DFT results

compound & symmetry & system & theory & remark & result \\
\hline
Al₂Ru & #139 & r2SCAN-relaxed structure & PBEsol + Boltzmann transport with a constant relaxation time & the same calculation in r2SCAN missed its lab check on Hall coefficients for a constant mean free path; its Fermi surface is small, so slight doping could change this greatly; it has a gap, or nearly one, in some functional, so may be no metal & ordinary low-field Hall coefficient RH for B ∥ a at 295 K (negative for electrons) 254 ×10⁻¹⁰ m³/C; ordinary Hall coefficient R0 in the low-field limit (T = 295 K, H ∥ c, negative for electrons) 187 ×10⁻¹⁰ m³/C; direction-averaged ordinary low-field Hall coefficient RH at 295 K (negative for electrons) 231 ×10⁻¹⁰ m³/C \\
CuAl2-type NiZr₂ & - & r2SCAN-relaxed structure & HSE06 + Boltzmann transport with a constant relaxation time & the same calculation in r2SCAN missed its lab check on Hall coefficients for a constant mean free path; the mean Hall coefficient's sign depends on the scattering that is assumed & ordinary low-field Hall coefficient RH for B ∥ a at 295 K (negative for electrons) 0.870 ×10⁻¹⁰ m³/C; ordinary Hall coefficient R0 in the low-field limit (T = 295 K, H ∥ c, negative for electrons) -3.37 ×10⁻¹⁰ m³/C; direction-averaged ordinary low-field Hall coefficient RH at 295 K (negative for electrons) -0.543 ×10⁻¹⁰ m³/C \\
PtSnSr & #62 & r²SCAN meta-GGA geometry, axes labelled c, a, b from longest to shortest & r²SCAN+SOC + Boltzmann transport with a constant mean free path & the same calculation in r2SCAN missed its lab check; the mean Hall coefficient's sign depends on the scattering that is assumed & ordinary low-field Hall coefficient RH for B ∥ a at 295 K (negative for electrons) 1.42 ×10⁻¹⁰ m³/C; normal Hall coefficient at 295 K (low field along b, negative for n-type conduction) -2.76 ×10⁻¹⁰ m³/C; ordinary Hall coefficient R0 in the low-field limit (T = 295 K, H ∥ c, negative for electrons) 0.075 ×10⁻¹⁰ m³/C; direction-averaged ordinary low-field Hall coefficient RH at 295 K (negative for electrons) -0.421 ×10⁻¹⁰ m³/C \\
TiGeSb & P4/nmm & r2SCAN structure & HSE06 + Boltzmann transport with a constant mean free path & the same calculation in r2SCAN missed its lab check; a component's sign depends on the scattering that is assumed; so anisotropic that a polycrystal's value can lie far from the mean & ordinary low-field Hall coefficient RH for B ∥ a at 295 K (negative for electrons) 3.37 ×10⁻¹⁰ m³/C; ordinary Hall coefficient R0 in the low-field limit (T = 295 K, H ∥ c, negative for electrons) 3.53 ×10⁻¹⁰ m³/C; direction-averaged ordinary low-field Hall coefficient RH at 295 K (negative for electrons) 3.43 ×10⁻¹⁰ m³/C \\